Calculated properties

AlGaS3 [C2/m] by PET-OMat-S+D3(BJ) (machine-learned potential) => volume per atom 18.6 Å^3/atom